Calculated properties

With DFT-r2SCAN, we obtain for La2CoRhN (space group P4/mmm) a net magnetic moment of 0.00 μB/atom. With DFT-r2SCAN, we obtain for MgRhIr₂ (space group Imma) a states at Fermi level with spin-orbit coupling of 0.81 per eV per atom and a cohesive energy with spin-orbit coupling of 5.18 eV/atom. Calculations on Hf₄NbC₅ (space group R3̄m) with DFT-r2SCAN yield a bulk modulus of 259 GPa. With r²SCAN+rVV10, we obtain for AuSe₂Br (space group Cm) a states at the Fermi level per eV per atom of its element (Au 5d) of 0.038, a states at the Fermi level per eV per atom of its element (Se 4p) of 0.055 and a states at the Fermi level per eV per atom of its element (Br 4p) of 0.020. With DFT-r2SCAN, we obtain for Ho₂Ru₃Ge₅ (space group Ibam) a permittivity at 633 nm (ε1) of 11 and a permittivity at 633 nm (ε2) of 15. Calculations on Cu₃ZnCr₈Se₁₆ (space group R3m) with DFT-r2SCAN yield an elastic constant (C11) of 120 GPa, an elastic constant (C12) of 60.0 GPa, an elastic constant (C13) of 58.3 GPa, an elastic constant (C33) of 121 GPa, an elastic constant (C44) of 29.5 GPa and an elastic constant (C14) of -1.3 GPa. With DFT-r2SCAN, we obtain for La₂Zn₄Ga₃Ge (space group P4̄m2) a colour CIELAB (L*) of 81, a colour CIELAB (a*) of 0.00, a colour CIELAB (b*) of 1 and a colour CIELAB (C*) of 2. Calculations on Sr₂PtCu (space group P2₁/m) with DFT-r2SCAN yield a colour CIELAB (L*) of 74, a colour CIELAB (a*) of 2, a colour CIELAB (b*) of 6 and a colour CIELAB (C*) of 7. Calculations on FeTa₂Se₆ (space group C2/m) with r²SCAN+rVV10 yield a formation energy of -0.71 eV/atom. Calculations on Pb₄ZnTiNb₂O₁₂ (space group Pm) with DFT-r2SCAN yield an energy above hull of 32 meV/atom, a cohesive energy of 5.43 eV/atom, a density of 8.07 g/cm³ and a formation energy with spin-orbit coupling of -2.150 eV/atom. With DFT-r2SCAN, we obtain for Rh₂NiSb (space group Pmmn) a mean Bader basin volume (Rh) of 15.5 Å³, a mean Bader basin volume (Ni) of 11.0 Å³ and a mean Bader basin volume (Sb) of 15.7 Å³. With DFT-r2SCAN, we obtain for ScPdGa₅ (space group P4/mmm) an interband ε2 (0.5 eV) of 47, an interband ε2 (0.75 eV) of 31, an interband ε2 (1 eV) of 27, an interband ε2 (1.25 eV) of 26, an interband ε2 (1.5 eV) of 25 and an interband ε2 (2 eV) of 29. Calculations on CoNi14Zn (space group Amm2) with DFT-r2SCAN yield a net magnetic moment of 0.71 μB/atom. With DFT-r2SCAN, we obtain for K₃Pa₄O₁₂ (space group Im3̄m) a volume of 17.0 Å³/atom. Calculations on Sc6C2ON2 (space group C2/m) with DFT-r2SCAN yield a field gradient Vzz (C) of 0.48 ×10²¹ V/m², a field gradient's asymmetry (C) of 0.71, a field gradient Vzz (O) of -1.21 ×10²¹ V/m², a field gradient's asymmetry (O) of 0.83, a quadrupole coupling size (O) of 0.748 MHz and a highest NQR line (O) of 0.203 MHz. Calculations on PdPt₆B₃ (space group P1) with DFT-r2SCAN yield a states at the Fermi level of 0.37 per eV per atom.